LAK on r2SCAN geometries run on reduced-density amorphous InGaZnO4 (ρ = 5.53 g cm⁻³), O atom (bonded to 1 In and 3 Zn; 3.67 Å from the defect) at interstitial H (charge -1; as a hydroxyl; nearest metals In at 2.5 Å, Ga at 2.5 Å, Ga at 2.6 Å, Zn at 2.6 Å and In at 3.1 Å) (remark: such values missed their lab check; a learned potential made the glass; metals trap two of the electrons, and in HSE06 such forms are almost never as stable as charge +1; includes a lasting rearrangement of the glass) finished: oxygen-17 quadrupolar coupling C_Q = 2.47 MHz